Calculations on orthorhombic NaZnSnSb [No. 19] (temperature: 300) with Boltzmann equation in r²SCAN yield a mean lattice thermal conductivity at 300 K by the Boltzmann equation in r2SCAN of 1.16 W/(m K), a lattice thermal conductivity in its worst direction at 300 K by the Boltzmann equation in r2SCAN of 0.97 W/(m K), a ratio of the best direction's lattice thermal conductivity to the worst's at 300 K by the Boltzmann equation in r2SCAN of 1.42, a mean width of the phonons, as a share of their frequency, at 300 K by the Boltzmann equation in r2SCAN of 3.00 % and a share of the lattice thermal conductivity that is tunnelling between modes at 300 K by the Boltzmann equation in r2SCAN of 11.42 %. With Boltzmann equation in r²SCAN+D4, we obtain for trigonal TmY2O3BrCl2 [No. 164] (temperature: 300) a mean lattice thermal conductivity at 300 K by the Boltzmann equation in r2SCAN of 11.58 W/(m K), a mean width of the phonons, as a share of their frequency, in r2SCAN with dispersion forces at 300 K of 1.2 % and a share of the lattice thermal conductivity that is tunnelling between modes at 300 K by the Boltzmann equation in r2SCAN of 1.00 %. With Boltzmann equation in r²SCAN, we obtain for HfGeO4 [I41/amd] (temperature: 300) a mean lattice thermal conductivity at 300 K by the Boltzmann equation in r2SCAN of 12.98 W/(m K), a lattice thermal conductivity in its worst direction at 300 K by the Boltzmann equation in r2SCAN of 12.28 W/(m K), a ratio of the best direction's lattice thermal conductivity to the worst's at 300 K by the Boltzmann equation in r2SCAN of 1.17, a mean width of the phonons, as a share of their frequency, at 300 K by the Boltzmann equation in r2SCAN of 1.38 % and a share of the lattice thermal conductivity that is tunnelling between modes at 300 K by the Boltzmann equation in r2SCAN of 2.85 %. With Boltzmann equation in r²SCAN, we obtain for tetragonal AgCuMgGeTe4 [No. 82] (temperature: 300) a mean lattice thermal conductivity at 300 K by the Boltzmann equation in r2SCAN of 2.43 W/(m K), a lattice thermal conductivity in its worst direction at 300 K by the Boltzmann equation in r2SCAN of 2.29 W/(m K), a ratio of the best direction's lattice thermal conductivity to the worst's at 300 K by the Boltzmann equation in r2SCAN of 1.09, a mean width of the phonons, as a share of their frequency, at 300 K by the Boltzmann equation in r2SCAN of 2.34 % and a share of the lattice thermal conductivity that is tunnelling between modes at 300 K by the Boltzmann equation in r2SCAN of 2.81 %. With Boltzmann equation in r²SCAN, we obtain for hexagonal Y2CF2 [No. 186] (temperature: 300) a mean lattice thermal conductivity at 300 K by the Boltzmann equation in r2SCAN of 5.69 W/(m K), a lattice thermal conductivity in r2SCAN at 300 K in the worst direction of 2.07 W/(m K), a ratio of the lattice thermal conductivity in r2SCAN at 300 K in the best direction to that in the worst of 3.6, a mean width of the phonons, as a share of their frequency, in r2SCAN at 300 K of 2.1 % and a share of the lattice thermal conductivity that is tunnelling between modes at 300 K by the Boltzmann equation in r2SCAN of 5.26 %. With Boltzmann equation in r²SCAN, we obtain for cubic PaCoPb [No. 216] (temperature: 300) a mean lattice thermal conductivity at 300 K by the Boltzmann equation in r2SCAN of 9.34 W/(m K), a lattice thermal conductivity in its worst direction at 300 K by the Boltzmann equation in r2SCAN of 9.34 W/(m K), a ratio of the best direction's lattice thermal conductivity to the worst's at 300 K by the Boltzmann equation in r2SCAN of 1.00, a mean width of the phonons, as a share of their frequency, at 300 K by the Boltzmann equation in r2SCAN of 1.50 % and a share of the lattice thermal conductivity that is tunnelling between modes at 300 K by the Boltzmann equation in r2SCAN of 2.00 %. With Boltzmann equation in r²SCAN, we obtain for rhombohedral MgZr(BO3)2 [No. 148] (temperature: 300) a mean lattice thermal conductivity at 300 K by the Boltzmann equation in r2SCAN of 9.06 W/(m K), a lattice thermal conductivity in its worst direction at 300 K by the Boltzmann equation in r2SCAN of 7.72 W/(m K), a ratio of the best direction's lattice thermal conductivity to the worst's at 300 K by the Boltzmann equation in r2SCAN of 1.26, a mean width of the phonons, as a share of their frequency, at 300 K by the Boltzmann equation in r2SCAN of 1.30 % and a share of the lattice thermal conductivity that is tunnelling between modes at 300 K by the Boltzmann equation in r2SCAN of 3.00 %. With Boltzmann equation in r²SCAN+rVV10, we obtain for AuGaSe2 [Ibam] (temperature: 300) a mean lattice thermal conductivity at 300 K by the Boltzmann equation in r2SCAN of 4.06 W/(m K), a lattice thermal conductivity in its worst direction at 300 K by the Boltzmann equation in r2SCAN of 1.06 W/(m K), a ratio of the best direction's lattice thermal conductivity to the worst's at 300 K by the Boltzmann equation in r2SCAN of 5.76, a mean width of the phonons, as a share of their frequency, at 300 K by the Boltzmann equation in r2SCAN of 1.57 % and a share of the lattice thermal conductivity that is tunnelling between modes at 300 K by the Boltzmann equation in r2SCAN of 1.33 %. Calculations on rhombohedral YFe3IrAs12 [No. 148] (temperature: 300) with Boltzmann equation in r²SCAN yield a mean lattice thermal conductivity at 300 K by the Boltzmann equation in r2SCAN of 1.41 W/(m K), a lattice thermal conductivity in its worst direction at 300 K by the Boltzmann equation in r2SCAN of 1.38 W/(m K), a ratio of the best direction's lattice thermal conductivity to the worst's at 300 K by the Boltzmann equation in r2SCAN of 1.06, a mean width of the phonons, as a share of their frequency, at 300 K by the Boltzmann equation in r2SCAN of 2.69 % and a share of the lattice thermal conductivity that is tunnelling between modes at 300 K by the Boltzmann equation in r2SCAN of 19.18 %. Calculations on tetragonal BaMn2As2 [No. 139] (temperature: 300) with Boltzmann equation in r²SCAN (remark: without scattering by spins) yield a mean lattice thermal conductivity at 300 K by the Boltzmann equation in r2SCAN of 4.09 W/(m K), a lattice thermal conductivity in r2SCAN at 300 K in the worst direction of 2.60 W/(m K) and a ratio of the lattice thermal conductivity in r2SCAN at 300 K in the best direction to that in the worst of 1.9. Calculations on rhombohedral InSbSi2Te6 [No. 146] (temperature: 300) with Boltzmann equation in r²SCAN+rVV10 yield a mean lattice thermal conductivity at 300 K by the Boltzmann equation in r2SCAN of 1.74 W/(m K), a lattice thermal conductivity in its worst direction at 300 K by the Boltzmann equation in r2SCAN of 0.70 W/(m K), a ratio of the best direction's lattice thermal conductivity to the worst's at 300 K by the Boltzmann equation in r2SCAN of 3.26, a mean width of the phonons, as a share of their frequency, at 300 K by the Boltzmann equation in r2SCAN of 2.03 % and a share of the lattice thermal conductivity that is tunnelling between modes at 300 K by the Boltzmann equation in r2SCAN of 5.73 %. With Boltzmann equation in r²SCAN, we obtain for hexagonal Be3AlN3 [No. 194] (temperature: 300, grain: 20) a mean lattice thermal conductivity at 300 K by the Boltzmann equation in r2SCAN of 24.06 W/(m K), a lattice thermal conductivity in its worst direction at 300 K by the Boltzmann equation in r2SCAN of 16.95 W/(m K), a ratio of the best direction's lattice thermal conductivity to the worst's at 300 K by the Boltzmann equation in r2SCAN of 1.63, a mean width of the phonons, as a share of their frequency, at 300 K by the Boltzmann equation in r2SCAN of 1.40 %, a share of the lattice thermal conductivity that is tunnelling between modes at 300 K by the Boltzmann equation in r2SCAN of 3.00 % and a mean lattice thermal conductivity in r2SCAN at 300 K in grains of 20 nm of 12.3 W/(m K). Calculations on tetragonal Gd2O2Te [No. 139] (temperature: 300) with Boltzmann equation in r²SCAN (remark: without scattering by spins) yield a mean lattice thermal conductivity at 300 K by the Boltzmann equation in r2SCAN of 4.98 W/(m K), a lattice thermal conductivity in r2SCAN at 300 K in the worst direction of 1.92 W/(m K) and a ratio of the lattice thermal conductivity in r2SCAN at 300 K in the best direction to that in the worst of 3.4. Calculations on Ag3Au3Sn10P12 [R3m] (temperature: 300) with Boltzmann equation in r²SCAN+rVV10 yield a mean lattice thermal conductivity at 300 K by the Boltzmann equation in r2SCAN of 0.44 W/(m K), a lattice thermal conductivity in its worst direction at 300 K by the Boltzmann equation in r2SCAN of 0.42 W/(m K), a ratio of the best direction's lattice thermal conductivity to the worst's at 300 K by the Boltzmann equation in r2SCAN of 1.18, a mean width of the phonons, as a share of their frequency, at 300 K by the Boltzmann equation in r2SCAN of 6.32 % and a share of the lattice thermal conductivity that is tunnelling between modes at 300 K by the Boltzmann equation in r2SCAN of 56.99 %. With Boltzmann equation in r²SCAN+rVV10, we obtain for tetragonal YAgTe2 [No. 113] (temperature: 300) a mean lattice thermal conductivity at 300 K by the Boltzmann equation in r2SCAN of 1.14 W/(m K), a lattice thermal conductivity in its worst direction at 300 K by the Boltzmann equation in r2SCAN of 1.14 W/(m K), a ratio of the best direction's lattice thermal conductivity to the worst's at 300 K by the Boltzmann equation in r2SCAN of 1.01, a mean width of the phonons, as a share of their frequency, at 300 K by the Boltzmann equation in r2SCAN of 4.61 % and a share of the lattice thermal conductivity that is tunnelling between modes at 300 K by the Boltzmann equation in r2SCAN of 14.47 %. Calculations on tetragonal Ag2ZnSnTe4 [No. 82] (temperature: 300) with Boltzmann equation in r²SCAN+rVV10 yield a mean lattice thermal conductivity at 300 K by the Boltzmann equation in r2SCAN of 1.48 W/(m K), a lattice thermal conductivity in its worst direction at 300 K by the Boltzmann equation in r2SCAN of 1.45 W/(m K), a ratio of the best direction's lattice thermal conductivity to the worst's at 300 K by the Boltzmann equation in r2SCAN of 1.05, a mean width of the phonons, as a share of their frequency, at 300 K by the Boltzmann equation in r2SCAN of 4.23 % and a share of the lattice thermal conductivity that is tunnelling between modes at 300 K by the Boltzmann equation in r2SCAN of 5.73 %. With Boltzmann equation in r²SCAN, we obtain for orthorhombic InN [No. 55] (temperature: 300) (remark: without scattering by electrons) a mean lattice thermal conductivity at 300 K by the Boltzmann equation in r2SCAN of 59.56 W/(m K), a lattice thermal conductivity in its worst direction at 300 K by the Boltzmann equation in r2SCAN of 48.46 W/(m K) and a ratio of the best direction's lattice thermal conductivity to the worst's at 300 K by the Boltzmann equation in r2SCAN of 1.55. As measured, InN (wurtzite, P63mc) has a thermal conductivity of 1 W/(cm K) (300 K). Calculations on orthorhombic CaTeO3 [No. 62] (temperature: 300) with Boltzmann equation in r²SCAN yield a mean lattice thermal conductivity at 300 K by the Boltzmann equation in r2SCAN of 4.68 W/(m K), a lattice thermal conductivity in its worst direction at 300 K by the Boltzmann equation in r2SCAN of 4.54 W/(m K), a ratio of the best direction's lattice thermal conductivity to the worst's at 300 K by the Boltzmann equation in r2SCAN of 1.08, a mean width of the phonons, as a share of their frequency, in r2SCAN at 300 K of 2.1 % and a share of the lattice thermal conductivity that is tunnelling between modes at 300 K by the Boltzmann equation in r2SCAN of 7.13 %. With Boltzmann equation in r²SCAN+rVV10, we obtain for monoclinic As2Te2Se [No. 4] (temperature: 300) a mean lattice thermal conductivity at 300 K by the Boltzmann equation in r2SCAN of 0.64 W/(m K), a lattice thermal conductivity in its worst direction at 300 K by the Boltzmann equation in r2SCAN of 0.42 W/(m K), a ratio of the best direction's lattice thermal conductivity to the worst's at 300 K by the Boltzmann equation in r2SCAN of 2.08, a mean width of the phonons, as a share of their frequency, at 300 K by the Boltzmann equation in r2SCAN of 2.00 % and a share of the lattice thermal conductivity that is tunnelling between modes at 300 K by the Boltzmann equation in r2SCAN of 15.16 %. Calculations on rhombohedral Al4Si4C7 [No. 166] (temperature: 300) with Boltzmann equation in r²SCAN yield a mean lattice thermal conductivity at 300 K by the Boltzmann equation in r2SCAN of 69.90 W/(m K), a lattice thermal conductivity in r2SCAN at 300 K in the worst direction of 43.61 W/(m K), a ratio of the lattice thermal conductivity in r2SCAN at 300 K in the best direction to that in the worst of 1.9, a mean width of the phonons, as a share of their frequency, in r2SCAN at 300 K of 0.5 % and a share of the lattice thermal conductivity that is tunnelling between modes at 300 K by the Boltzmann equation in r2SCAN of 0.51 %. Calculations on Ag2ZnGeTe4 [I-4] (temperature: 300) with Boltzmann equation in r²SCAN yield a mean lattice thermal conductivity at 300 K by the Boltzmann equation in r2SCAN of 1.47 W/(m K), a lattice thermal conductivity in its worst direction at 300 K by the Boltzmann equation in r2SCAN of 1.47 W/(m K), a ratio of the best direction's lattice thermal conductivity to the worst's at 300 K by the Boltzmann equation in r2SCAN of 1.00, a mean width of the phonons, as a share of their frequency, at 300 K by the Boltzmann equation in r2SCAN of 3.78 % and a share of the lattice thermal conductivity that is tunnelling between modes at 300 K by the Boltzmann equation in r2SCAN of 5.68 %. Calculations on Sb2Te3 [C2/m] (temperature: 300) with Boltzmann equation in r²SCAN+rVV10 yield a mean lattice thermal conductivity at 300 K by the Boltzmann equation in r2SCAN of 1.21 W/(m K), a lattice thermal conductivity in its worst direction at 300 K by the Boltzmann equation in r2SCAN of 0.63 W/(m K), a ratio of the best direction's lattice thermal conductivity to the worst's at 300 K by the Boltzmann equation in r2SCAN of 3.03, a mean width of the phonons, as a share of their frequency, at 300 K by the Boltzmann equation in r2SCAN of 2.77 % and a share of the lattice thermal conductivity that is tunnelling between modes at 300 K by the Boltzmann equation in r2SCAN of 9.63 %. As measured, Sb2Te3 (R-3m) has a thermal conductivity of 4 W/(m K) (300 K). With Boltzmann equation in r²SCAN, we obtain for norbergite-type Al3BO6 (temperature: 300, grain: 20) a mean lattice thermal conductivity at 300 K by the Boltzmann equation in r2SCAN of 15.03 W/(m K), a lattice thermal conductivity in its worst direction at 300 K by the Boltzmann equation in r2SCAN of 12.79 W/(m K), a ratio of the best direction's lattice thermal conductivity to the worst's at 300 K by the Boltzmann equation in r2SCAN of 1.41, a mean width of the phonons, as a share of their frequency, at 300 K by the Boltzmann equation in r2SCAN of 0.90 %, a share of the lattice thermal conductivity that is tunnelling between modes at 300 K by the Boltzmann equation in r2SCAN of 5.87 % and a mean lattice thermal conductivity in r2SCAN at 300 K in grains of 20 nm of 6.1 W/(m K). With Boltzmann equation in r²SCAN, we obtain for tetragonal Cu2Be7SnTe10 [No. 113] (temperature: 300) a mean lattice thermal conductivity at 300 K by the Boltzmann equation in r2SCAN of 10.35 W/(m K), a lattice thermal conductivity in its worst direction at 300 K by the Boltzmann equation in r2SCAN of 4.97 W/(m K), a ratio of the best direction's lattice thermal conductivity to the worst's at 300 K by the Boltzmann equation in r2SCAN of 2.62, a mean width of the phonons, as a share of their frequency, at 300 K by the Boltzmann equation in r2SCAN of 0.70 % and a share of the lattice thermal conductivity that is tunnelling between modes at 300 K by the Boltzmann equation in r2SCAN of 3.00 %.